Calculated properties

Crystal; Space group; Case; Functional; Remark; Result
α-cristobalite SiO2(101) at a hydroxyl coverage of 4.9 nm⁻² (one OH per silanol Si); -; reaction O-H* + BH3 → O-BH2* + H2 (first ligand exchange), 1.63 nm² surface cell; transition-state theory on rev-vdW-DF2//r2SCAN+rVV10; r2SCAN+rVV10 missed its lab check on barriers; "log10 of the rate of crossing the barrier in s⁻¹ (from the gas at 1 Torr, per free site, 100 °C) 1.5; log10 of the rate of crossing the barrier in s⁻¹ (from the gas at 1 Torr, per free site, 200 °C) 1.4; log10 of the rate of crossing the barrier in s⁻¹ (from the gas at 1 Torr, per free site, 300 °C) 1.3; log10 of the rate of crossing the barrier in s⁻¹ (from the gas at 1 Torr, per free site, 400 °C) 1.2; log10 of the rate constant of crossing the barrier in s⁻¹ (from the adsorbed state, 100 °C) 2.2; log10 of the rate constant of crossing the barrier in s⁻¹ (from the adsorbed state, 200 °C) 4.2"
SiC; P63mc; interstitial He at the Si core of the basal 90° Shockley partial, 4H polytype, Burgers vector 1/3⟨1-100⟩, line along ⟨11-20⟩, glide plane (0001), core structure: glide set, with the single-period reconstruction, one defect per 12.3 Å of line; r²SCAN; "this method missed its lab check in Si; the clean core has a lower form, which was corrected for"; "binding energy to the dislocation (positive if they attract, Fermi level 0.51 eV above the valence band) 0.61 eV; binding energy to the dislocation (positive if they attract, Fermi level 2.07 eV above the valence band) 0.61 eV"
Nb4N3; I4/mmm; Ge on N's site, the lowest of the inequivalent sites, rich limits set by the pure elements or spontaneous vacancies, ignoring other compounds; PBEsol on r2SCAN geometries; not checked against measurements; "solution energy (Nb-rich, Ge from bulk Ge) 3.30 eV; solution energy (N-rich, Ge from bulk Ge) 6.02 eV"
GaAs; F-43m; perfect screw dislocation, Burgers vector 1/2⟨110⟩, line along ⟨110⟩, core structure: glide set, reconstructed with a double period, dipole array with cores 20 Å apart; r²SCAN; not checked against measurements; "smallest bond angle (at the core) 91 degrees; largest bond angle (at the core) 127 degrees; lowest change in an atom's Voronoi volume from the bulk (at the core) -3.6 %; highest change in an atom's Voronoi volume from the bulk (at the core) 5.7 %"
In-Ga-Zn oxide (amorphous, 1:4:1 metal atomic ratio); -; "O atom (of a hydroxyl; neighbours Ga at 1.83 Å (which has 4 O), Zn at 2.01 Å (5 O); H at 1.008 Å; 1.01 Å from the defect) at interstitial H (charge +1; as a hydroxyl; nearest metals Ga at 2.3 Å, Ga at 2.4 Å, Zn at 2.5 Å, Zn at 2.6 Å and Ga at 3.1 Å), broadened by 1 eV, energy scale aligned to the experimental peak of ZnO"; r2SCAN with half a core hole; "not checked against measurements; a learned potential made the glass"; "peak cross-section of the O K-edge absorption (1st of 3 peaks) 1.24 Mb; peak cross-section of the O K-edge absorption (2nd of 3 peaks) 1.19 Mb; peak cross-section of the O K-edge absorption (3rd of 3 peaks) 0.65 Mb"
amorphous In-Zn oxide (In:Zn = 5:1); -; "In atom (bonded to 6 O; 2.18 Å from the defect) at an O vacancy (charge +2; the missing O was bonded to 4 In; nearest metals In at 2.2 Å, In at 2.2 Å, In at 2.4 Å, In at 2.4 Å and In at 3.0 Å)"; r²SCAN; "such values missed their lab check, which had only other elements; a learned potential made the glass"; "quadrupole coupling C_Q of ¹¹⁵In -156 MHz; field-gradient asymmetry η 0.33"
cubic BAs; -; I_As; DD-RSH-CAM; -; "transition level above valence band (+2/+1) 0.95 eV; transition level below conduction band (+2/+1) 0.85 eV; transition level above valence band (+1/0) 1.42 eV; transition level below conduction band (+1/0) 0.37 eV"
the reactant complex of the gas-phase ligand exchange Hf(CH3)3F + Al(CH3)3 → Hf(CH3)4 + Al(CH3)2F; -; singlet; ωB97M-V//ωB97X-D3(BJ); not checked against measurements; enthalpy at 298 K relative to the separated reactants -74.3 kJ/mol
MoO2I(ads) → MoO2(ads) + I(ads) on tetragonal MoSi2(110) (Mo/Si termination); -; -; optB88-vdW//rev-vdW-DF2; "the same calculation in rev-vdW-DF2 missed its lab check; the saddle has no imaginary mode on a rigid slab"; activation barrier from the adsorbed reactant 0.48 eV
the aqueous cleavage of the Si-O bond of Si(OSiH3)F2-OSiH3 (a cluster model of SiO2) by HF2⁻; -; no further explicit waters, etchant at 1 mol/L, associative path; r2SCAN-D4/SMD//B3LYP-D4; "this method missed its lab check; with so few waters the separated reactants lie too high, so the etchant seems too reactive"; "Gibbs energy of the reactant complex relative to the separated reactants (25 °C) 5.6 kJ/mol; Gibbs energy of the first transition state relative to the separated reactants (Si-F forms, 25 °C) 6.8 kJ/mol; Gibbs energy of the first intermediate relative to the separated reactants (adduct, 25 °C) -13.3 kJ/mol; Gibbs energy of the second transition state relative to the separated reactants (Si-F forms and H transfer, 25 °C) 48.8 kJ/mol; Gibbs energy of the second intermediate relative to the separated reactants (adduct, 25 °C) -7.2 kJ/mol; Gibbs energy of the third intermediate relative to the separated reactants (adduct, 25 °C) -13.5 kJ/mol"
Al4Sb3As; P-43m; Cu_Al, atomically ordered alloy; HSE; this method missed its lab check; "highest stable charge 0.00 e; lowest stable charge -2 e"
gaseous BMe2(hfac); -; name: (hexafluoroacetylacetonato)dimethylborane; binary-encounter-Bethe (BEB) theory on Hartree-Fock orbitals with an ωB97M-V threshold; not checked against measurements; electron energy at the peak of the ionization cross section 100 eV
In-Ga-Zn oxide (amorphous, 3:2:1 metal atomic ratio); -; "O atom (bonded to 1 In and 2 Ga; 1.90 Å from the defect) at an O vacancy holding two H (charge +2; as one H on metal and a hydroxyl; the missing O was bonded to 2 In and 2 Ga; nearest metals Ga at 1.7 Å, In at 2.3 Å, In at 2.4 Å, Ga at 2.6 Å and In at 3.5 Å)"; r²SCAN; "not checked against measurements; a learned potential made the glass; without the cell's charged background, about 0.2 eV higher per unit of positive charge; with the core hole its sign may differ"; "initial-state O 1s binding-energy shift (relative to its element's mean in the defect-free film) 0.39 eV; initial-state O 1s binding-energy shift (relative to the same atom without the defect) 0.44 eV"
rhombohedral LaAlO3; -; Mn_Al, net spin moment: 3 μB for charge +1, 4 μB for charge 0; HISS; "a lower electronic state was found; the carrier changes its orbital on the way; from an extrapolated curve; such barriers missed their lab check, and real ones can be far lower"; classical capture barrier from the configuration-coordinate curves (electron capture at charge +1) 0.59 eV
β-Ga2O3; -; Be_Ga–V_O complex, energetically preferred configuration in each charge state; DD-r2SCAN; not checked against measurements; "lowest principal value of the elastic dipole (positive if it expands the crystal) (charge -1, Fermi level at the valence band top) -12.5 eV; middle principal value of the elastic dipole (positive if it expands the crystal) (charge -1, Fermi level at the valence band top) -2.8 eV; highest principal value of the elastic dipole (positive if it expands the crystal) (charge -1, Fermi level at the valence band top) 3.0 eV"
TiSi2; Cmcm; brittle cleavage parallel to the (001) crystallographic plane, C49, lattice axes ordered a < c < b, fracture plane in a 1.78 Å gap between atomic planes, Ti and Si in the outer layer of each face; r²SCAN; not checked against measurements; "relaxed work of separation (both faces together, in the 1×1 cell) 3.28 J/m²; rigid work of separation (both faces together, unrelaxed) 3.57 J/m²; peak traction (in rigid separation) 35.4 GPa; opening at the peak traction 0.55 Å; rigid work of separation per broken bond 0.59 eV"